DFT results

1. wurtzite AlN (P63mc), Be on Al's site next to Ca on Al's site, charge -1, spin 1/2, about C1 symmetry, nucleus: Al with 4 N at 1.86 to 1.90 Å, 1.9 Å from the atom with the most spin: PBEsol on HSE06 geometries (remark: the isotropic part lacks core polarization) a_iso(²⁷Al) -21.3 MHz, axial part b of the aluminum-27 hyperfine interaction (A∥ = A_iso + 2b) 0.60 MHz
2. α-Al2O3 (R-3c), C on O's site next to C on O's site, charge 0, spin 1, about C1 symmetry, nucleus: Al with 5 O at 1.86 to 2.06 Å, 3.28 Å from the atom with the most spin: DD-PBE0 on HSE06 geometries (remark: the isotropic part lacks core polarization) a_iso(²⁷Al) 29.8 MHz, axial part b of the aluminum-27 hyperfine interaction (A∥ = A_iso + 2b) 4.11 MHz